When tetragonal Sr₃Mg₂Cd₂La [I4mm] is calculated with DFT-PBEsol, the D(E) averaged from about 0.4 eV below to about 0.4 eV above E_F is 0.854 states/eV per atom and the mixing energy relative to Sr₃Mg₄La and Sr₃Cd₄La in the P4/mmm structure is 8.024 meV atom⁻¹.
We ran DFT (LDA) on In3Bi3SeS7 [Cm] (remark: doubtful: it includes the strain energy of another functional's geometry) and found that its mixing energy relative to In₃Bi₃Se₈ and In₃Bi₃S₈ in the R3̄m structure is 1.497 meV atom⁻¹.
When a neutral O vacancy (next to 1 Cu and 1 La) in BaLaCuO4 [I4mm] (35-atom cell) is calculated with DFT-r2SCAN, the D(E) averaged from about 0.4 eV below to about 0.4 eV above E_F is 0.282 states/eV per atom.
When a (010)-oriented orthorhombic K₂CuNbSe₄ surface [Fddd] (6.7 Å thin film) is calculated with HISS, the electron affinity is 2.56 eV.
We ran DFT-PBEsol on a (101̄0)-oriented hexagonal Mg₃Y₃CuSi₂ surface [P6̄2m] (12.4 Å thin film) and found that its E_surf is 1.42 J m-2.
We ran DFT-r2SCAN on orthorhombic Mo₃ReSe₈ [Imm2] and found that its D(E) averaged from about 0.4 eV below to about 0.4 eV above E_F is 0.229 states/eV per atom.
We ran BLYP on a (110)-oriented tetragonal CoPd₄Al₅ surface [P4/mmm] (8.5 Å thin film) and found that its calculated band gap E_g is 0.00 eV.
When an Ag_Mg center (site 1 of 3) in monoclinic Mg₃SeTe₂ [Cc] (1-in-18 replacement) is calculated with DFT-HSE06, the a is 7.658 Å, the lattice parameter b is 13.36 Å, the lattice parameter c is 7.718 Å, the mean dopant–neighbour distance over the 4 closest atoms is 2.739 Å and the per-atom volume change ΔV/V_0 is 0.060 %.
When a Pt_In⁰ center (next to 12 Pt) in monoclinic Pt₁₁In₅ [P2/m] (supercell of 32 atoms, under platinum-rich conditions) is calculated with DFT-r2SCAN, the formation energy is 0.74 eV.
When a (110)-oriented chalcopyrite InGaSb₂ surface (6.7 Å thin film) is calculated with MS-PBEl, the calculated band gap E_g is 0.25 eV. When bulk Ga0.5In0.5Sb (alloy, F-43m) is measured, the band gap is 0.43 eV.
We ran DFT-r2SCAN on SrAgTeF [P4/nmm] and found that its calculated largest E_g near the Fermi energy is 1.859 eV and its calculated E_LUMO − E_HOMO is 1.859 eV.
When RuCo2Ni2 [C2/m] is calculated with DFT-r2SCAN, the enthalpy of formation is 0.10 eV per atom.